orthorhombic FeNdO3; r2SCANh (remark: 4f moments left out); net spin moment: 0.00 μ_B/atom